Computed values

compound & space group & functional & volume [Å³/atom] \\
\hline
AlGaSb2 & P-4m2 & SCAN & 28.8 \\